We ran r2SCAN meta-GGA on orthorhombic ordered Sc0.25Al0.75N in Amm2 (-1.6% uniaxial strain along [010]) and found that its lattice constant a is 3.169 Å, its cell length b is 6.287 Å, its c-axis lattice parameter is 9.112 Å, its theoretical density is 3.329 g/cc, its ⟨dNN⟩ is 1.910 Å and its minimum first-shell distance around Sc is 2.022 Å.
We ran r2SCAN meta-GGA on Mg3Ga2O6 in R3m and found that its lattice constant a is 3.216 Å, its c-axis lattice parameter is 40.67 Å, its theoretical density is 4.218 g/cc, its ⟨dNN⟩ is 1.950 Å, its minimum first-shell distance around Mg is 1.945 Å and its maximum first-shell bond length around magnesium is 1.973 Å.
As measured, PdTe2 (P-3m1) has a = 4.036, c = 5.13 Å (CdI2 type, polycrystal) and a density of 8.3 g/cm³ (Cd(OH)2 (C6) type, single crystal, X-ray density). When 1T-PdTe2 is calculated with r2SCAN meta-GGA, the lattice constant a is 4.074 Å, the c-axis lattice parameter is 5.220 Å, the theoretical density is 8.002 g/cc, the ⟨dNN⟩ is 2.720 Å and the Te–neighbour distance averaged over the 3 closest atoms is 2.720 Å.
When cubic Rh4Sn3Pb5 in P-43m is calculated with r2SCAN meta-GGA, the lattice constant a is 6.526 Å, the theoretical density is 10.78 g/cc, the ⟨dNN⟩ is 2.803 Å, the minimum first-shell distance around Pb is 2.755 Å and the maximum first-shell bond length around lead is 3.263 Å.